Computed values

formula, space group, theory, energy of formation [eV/atom]
Mn4WCr3Mo4Si4, #215, PBEsol, -0.17
Hg4PbSe2Te3, #12, PBEsol, -0.14